Calculated properties

Q: What does PBEsol give for the (11-20) face of PbSn2S3 (P-3m1) (thickness t = 4.1 Å)?
A: The ionisation energy is 4.82 eV.